Calculated properties

Co3Ag2PdSb6 (R-3) was studied in PET-OMat-S (machine-learned potential), where its isotropic shear modulus μ (Hill approximation) equals 32.19 GPa, its polycrystalline Young's modulus (Hill) equals 86.37 GPa, its Γ-point frequency of the computational cell's topmost phonon branch equals 207.0 1/cm, its mixing enthalpy with respect to P-3m1 CoPdSb2 and P-3m1 CoAgSb2 equals 7.480 meV/atom, its Poisson's ratio from the Hill-averaged bulk and shear moduli equals 0.342 and its polycrystalline longitudinal sound velocity equals 3.958 km s⁻¹.